Simulation summary

When a surface Hf atom (bonded to 6 O, and to N of the adsorbate; 3.2 Å below the adsorbate-free surface's top heavy atom) beside intact adsorbed SiMe3(NMe2) on OH-terminated amorphous HfO2 (6.7 OH nm⁻²) (coverage 0.84 per nm²) is calculated with r2SCAN on r2SCAN+rVV10 geometries (remark: one small patch, and a learned potential made the glass), the Bader effective charge of hafnium in the ground state is 2.62 e and the net Bader charge of the core-ionized hafnium atom, core-hole charge included is 2.75 e.